Calculated properties

DFT-r2SCAN gives Ti<sub>8</sub>Mg<sub>2</sub>N<sub>11</sub> (P-1, triclinic) a mean ε2 of the transitions between bands from 800 to 2500 nm of 12.4, a mean absorption of a small sphere in water from 700 to 1350 nm of 13.4 μm² per μm³ and a mean absorption of a small sphere in water from 400 to 700 nm of 11.7 μm² per μm³.